Calculated properties

PBEsol+SOC gives cuprostibite (dicopper antimonide) an a-axis plasma energy of 6.8 eV and a c-axis plasma frequency of 5.7 eV.
r²SCAN gives rhombohedral trinickel diselenide an unscreened plasma energy ħω_pl of 3.3 eV, a root-mean-square Fermi velocity of 0.37 ×10⁶ m/s, a logarithmic average phonon frequency ω_log of 20 meV, a ħω̄_2 of 23 meV, a λ⟨ω²⟩ of 79 meV² and a median phonon energy weighted by α²F(ω)/ω of 21 meV.
r²SCAN predicts that LaRhGe2 [Cmcm] has an unscreened plasma energy ħω_pl of 4.6 eV, a root-mean-square Fermi velocity of 0.62 ×10⁶ m/s, a logarithmic average phonon frequency ω_log of 12 meV, a ħω̄_2 of 15 meV, a λ⟨ω²⟩ of 130 meV² and a median phonon energy weighted by α²F(ω)/ω of 12 meV.
PBEsol+SOC gives Zr4InSnC2 [P-6m2] an unscreened plasma energy ħω_pl of 3.7 eV, a root-mean-square Fermi velocity of 0.54 ×10⁶ m/s, a density of states at the Fermi level for both spins of 0.32 per eV per atom, an electron–phonon mass-enhancement parameter λ of 0.24, an electron–phonon transport coupling constant λ_tr of 0.25 and a λ_tr-weighted median phonon energy of 21 meV.
r²SCAN gives SmPd2Ga2 [I4/mmm] an unscreened plasma energy ħω_pl of 5.5 eV, a root-mean-square Fermi velocity of 0.58 ×10⁶ m/s, a logarithmic average phonon frequency ω_log of 9.6 meV, a ħω̄_2 of 13 meV, a λ⟨ω²⟩ of 99 meV² and a median phonon energy weighted by α²F(ω)/ω of 10 meV.
PBEsol+SOC gives A15 Mo3Os an unscreened plasma energy ħω_pl of 4.6 eV, a root-mean-square Fermi velocity of 0.36 ×10⁶ m/s, a density of states at the Fermi level for both spins of 0.98 per eV per atom, an electron–phonon mass-enhancement parameter λ of 1.34, an electron–phonon transport coupling constant λ_tr of 1.38 and a λ_tr-weighted median phonon energy of 13 meV.
r²SCAN gives La5PtSe4 [I4/mmm] an a-axis plasma energy of 3.3 eV and a c-axis plasma frequency of 2.4 eV.
r²SCAN gives marcasite-type ruthenium dinitride an a-axis plasma energy of 4.7 eV, a plasma frequency along the b axis of 3.9 eV and a c-axis plasma frequency of 3.3 eV.